First-principles data

Formula; Symmetry; Functional; Cell volume per atom [Å^3/atom]
HfZr2TiO8; Cm, monoclinic; PET-MAD-S 1.6 (machine-learned potential); 13.5
Ba4ICl7; Pm, monoclinic; r2SCAN+SOC; 31.1